a-SiO2 with 4.1 OH/nm², reaction O-SiMe2(NMe2)* + H2O → O-SiMe2(OH)* + HNMe2 (co-reactant's ligand exchange; following O-H* + SiMe2(NMe2)2 → O-SiMe2(NMe2)* + HNMe2; the grafted Si is bonded to one O of the surface), periodic surface cell, 1.45 nm²; ωB97M-V//r2SCAN+rVV10 with a CCSD(T) cluster correction (remark: r2SCAN+rVV10 missed its lab check on barriers; a higher saddle may lie on the way; one patch of a glass that a learned potential made; the saddle covers only a later part of the step); activation energy (largest minimum-to-saddle rise): 0.69 eV; saddle-point energy relative to the separated reactants: 0.18 eV
otherwise passivated Si(001)-(2×1):Cl surface, reaction B(CH3)3(g) → B(CH3)2* + CH3* (dissociative adsorption) at the two atoms of one dimer (bare Si and bare Si), slab area 2.36 nm² per cell; HSE06-D3(BJ)//r2SCAN+rVV10 (remark: r2SCAN+rVV10 missed its lab check on barriers); activation energy from the adsorbed state: 0.11 eV; relative energy of the TS (separated reactants = 0): -0.36 eV; backward energy barrier: 1.96 eV; effective activation barrier E_eff (maximum height of any state above any preceding state): 0.11 eV
otherwise H-covered Ge(001)-2×1, reaction I* + H* → HI(g) (recombinative desorption) at neighbouring atoms of two dimers in one row (Ge-I and Ge-H), 2.56 nm² cell; r2SCAN+rVV10 (remark: this method missed its lab check on barriers; no saddle was found); activation energy Ea: 2.68 eV